DFT results

crystal  symmetry  system  theory  remark  result
intermetallic OsAl  Pm-3m, #221  Co(Al)  r2SCAN meta-GGA  not checked against measurements  defect formation energy of dissolved Co, chemical potentials fixed by bulk Co and bulk Al 1.59 eV
the reaction Ir(EtCp)(cod)* → Ir(cyclo[CCH2CH2CHCHCH2CH2CH])(EtCp)* + H* on Ir(211)  -  cod: 1,5-cyclooctadiene  harmonic transition-state theory on r²SCAN+rVV10//rev-vdW-DF2  the same calculation in rev-vdW-DF2 missed its lab check on barriers; an adsorbate's ring lies on the surface, and has nearly left its metal  decadic logarithm of the forward rate coefficient in s⁻¹ at 200 °C 11.7; decadic logarithm of the forward rate coefficient in s⁻¹ at 300 °C 12.1; decadic logarithm of the forward rate coefficient in s⁻¹ at 400 °C 12.3; log10 of the site-normalized backward rate constant in s⁻¹ at unit coverages, 300 °C -5.2
a-InGaZnO4 cooled at a rate of 3 × 10¹² K/s  -  In atom (bonded to 4 O and 1 H; to 5 O without the defect; 1.88 Å from the defect) at an O vacancy holding one H (charge +1; as H on metal; the missing O was bonded to 1 In, 1 Ga and 1 Zn; nearest metals Zn at 1.8 Å, In at 2.0 Å, Ga at 2.5 Å, Ga at 3.3 Å and In at 3.7 Å)  r2SCAN meta-GGA  such values missed their lab check, which had only other elements; a learned potential made the glass  ¹¹⁵In C_Q -132 MHz; η (EFG) 0.64
alpha-aluminum oxide  R-3c, #167  As(O), neutral defect, S = 1/2, concentration 1 × 10²⁰ cm⁻³, directionally averaged  r²SCAN + T-matrix and Boltzmann transport  this method missed its lab check; leaves out scattering by the defect's spin or reorientation  κ_lat at 300 K with the defects modeled as pure mass disorder 32.9 W/mK; lattice thermal conductivity κL at 300 K including only the force-constant perturbation of the defect 27.5 W/mK
vapor-phase ligand metathesis of SiF4 with AlI3 giving SiF3I and AlFI2  -  -  PW6B95-D3(BJ)//ωB97X-D3(BJ)  not checked against measurements  enthalpy change of the reaction at 298 K 49.0 kJ/mol
MoO2(acac)2* → MoO(acac)2* + O* on Mo(110) with 4.6 H/nm² preadsorbed  -  1.75 nm² cell, acac: acetylacetonate  r²SCAN+rVV10//rev-vdW-DF2  the same calculation in rev-vdW-DF2 missed its lab check on clean surfaces' barriers  energy of the activated complex relative to the reactant in the gas phase -6.36 eV
zinc-blende GaP  F-43m  O on P's site next to a vacancy of Ga, charge -2, atom: Ga with 1 O at 1.99 Å and 3 P at 2.38 to 2.40 Å, 2.0 Å from the defect  r2SCAN meta-GGA  -  ground-state Bader charge of Ga 1.03 e; shift in the QTAIM atomic charge of Ga from its value in the defect-free crystal 0.23 e
bare Si(111)-2×2 with adatoms  -  band of the symmetric Ge-H stretch of GeH3 bonded to Si (2 modes per cell) at the reacting site after the step Ge2H6(g) → GeH3* + GeH3* (at an adatom and the nearest rest atom (bare Si and bare Si)), in-plane cell area of 1.5 nm²  rev-vdW-DF2  the product may have lower forms  average length of the stretching bonds 1.543 angstrom
AuAl2  Fm-3m  Co on Al's site  r2SCAN meta-GGA  not checked against measurements  defect formation energy of dissolved Co, chemical potentials fixed by bulk Co and bulk Al 1.61 eV
the gas-phase protolysis MoCl2I3 + HI → MoClI4 + HCl  -  -  r²SCAN-D4//ωB97X-D3(BJ)  the same calculation in ωB97M-V missed its lab check on transition metals' reaction enthalpies  enthalpy change of the reaction at 298 K -3.0 kJ/mol
PtF6* → PtF5* + F* on Si-terminated PtSi(011) (b < a < c) with 17.7 Pt nm⁻² preadsorbed  -  in-plane cell area 1.58 nm²  harmonic transition-state theory on rev-vdW-DF2  this method missed its lab check on clean surfaces' barriers; may be too fast, as any rise to the separated fragments isn't counted  decadic logarithm of the forward rate coefficient in s⁻¹ at 200 °C 3.9; decadic logarithm of the forward rate coefficient in s⁻¹ at 300 °C 5.4; decadic logarithm of the forward rate coefficient in s⁻¹ at 400 °C 6.5; log10 of the fraction of gas-phase collisions with the surface that lead to reaction at 300 °C 0.0
ordered In0.5Al0.5P  P-4m2, #115  Ga(In)  HSE06 hybrid DFT  -  r_min(Ga–P), charge state q = 0 2.40 angstrom; Ga dopant offset from the lattice site at q = 0 0.00 angstrom
nickel monosilicide  Pnma, #62  Ti randomly substituted for Ni, mean over directions with stationary atoms, defect-to-lattice-site ratio 3.1:100, or 6% of the nickel positions  r²SCAN + Kubo-Greenwood on PBEsol geometries  -  ρ0 109 μΩ-cm; specific residual resistivity of the defects ρ0/c 35 μΩ cm per % of sites
SiHCH3(ads) → SiCH3(ads) + H(ads) on HfSi(210) (Si termination, b < c < a setting)  -  -  r²SCAN+rVV10//rev-vdW-DF2  not checked against measurements  surface reaction energy ΔE, each adsorbate in its own cell 0.55 eV
reaction Rh(CH2CHCH2)(CO)2* → Rh(CH2CHCH2)(CO)* + CO* on Si-terminated MnP-type RhSi(011) (axes b < a < c) precovered with 7.6 Cl per nm²  -  in-plane cell area 1.58 nm²  harmonic transition-state theory on rev-vdW-DF2  this method missed its lab check on clean surfaces' barriers; the layer rearranges into a higher form than its reference, and a lower one may exist; may be too fast, as any rise to the separated fragments isn't counted  decadic logarithm of the forward rate coefficient in s⁻¹ at 200 °C 11.8; decadic logarithm of the forward rate coefficient in s⁻¹ at 300 °C 12.2; decadic logarithm of the forward rate coefficient in s⁻¹ at 400 °C 12.5; log10 of the probability of reaction per impinging gas molecule at 300 °C, provided the layer does not block it 0.0
transition state for diffusion of O into the Ni-terminated δ-Ni2Si(100) surface  -  axes b < a < c, the most weakly bound atom of an adsorbed layer of 9.6 O atoms/nm² (5 per cell), with the others left on the surface, between its most stable site on the surface and that up to 2.15 Å deep  rev-vdW-DF2  magnetic, but relaxed without spin; the highest saddle may be that of a move along the surface; the saddle leads to a state with another adatom moved  maximum host displacement Δr_max due to all O atoms in the cell 1.09 angstrom; lattice distortion energy of the host per cell, induced by all O atoms together 3.01 eV